Calculated properties

amorphous SiO2 with 4.1 OH per nm², reaction [C5H15N2Si]* + Ru(tmm)(CO)3 → [C5H15N2Si]Ru(tmm)(CO)2* + CO (Ru(tmm)(CO)3 = tricarbonyl(trimethylenemethane)ruthenium) at a full inhibitor layer of tris(dimethylamino)(methyl)silane (bound by SiMe(NMe2)3 + H* → SiC5H15N2* + C2H7N; 1.4 per nm²), less one molecule per cell,, 1.45 nm² cell, gas at 10 Pa | transition-state theory on HSE06-D3(BJ)//r2SCAN+rVV10 (remark: not checked against measurements; an unconfirmed saddle; one patch of a glass that a learned potential made; the slab has a lower form; with estimated vibrations) | log10(k/s⁻¹) from the adsorbed state at 250 °C: -13.3
adsorbed CF4 on bare amorphous InGaZnO4, coverage 0.86 per nm², intact | r2SCAN+rVV10 (remark: one small patch, and a learned potential made the glass) | Bader charge on the adsorbate (net, positive for electron loss): -0.04 e | adsorbate-induced shift of the vacuum level: -0.12 eV